Formula & Symmetry & Theory & N(E$_{F}$) [per eV per atom] \\
\hline
BaPdSn$_{2}$ & Cmcm & r2SCAN & 0.51 \\
Nb$_{3}$Ni$_{3}$Rh$_{2}$ & Pmmm & r2SCAN & 0.81 \\
Ba$_{3}$Pt$_{4}$In$_{2}$ & C2/m & r2SCAN & 0.34 \\
Mg$_{8}$RhZn$_{2}$ & C2/m & r2SCAN & 0.36 \\
VS & P$\bar{6}$m2 & r2SCAN & 0.72 \\
TiTaFe$_{2}$ & P4/mmm & r2SCAN & 0.53 \\
Ba4PdBi & C2/c & r2SCAN & 0.65 \\
Y$_{2}$Pd$_{4}$CuSb$_{3}$ & P$\bar{4}$m2 & r2SCAN & 0.46 \\
Dy3InN & Pm-3m & r2SCAN & 0.36 \\
Nb$_{14}$FeIr & P4/mmm & r2SCAN & 0.82 \\
EuPdZn & Pnma & r2SCAN & 0.57 \\
La12SnGe5 & Immm & r2SCAN & 0.69 \\
Sr2NiPt4Ga3 & P-4m2 & r2SCAN & 0.47 \\
Y4CuSn8 & Pmm2 & r2SCAN & 0.36 \\
SrYNiSe$_{3}$ & C2/m & r2SCAN & 0.23 \\
Ca$_{3}$Ni$_{2}$Si$_{3}$ & Cmcm & r2SCAN & 0.58 \\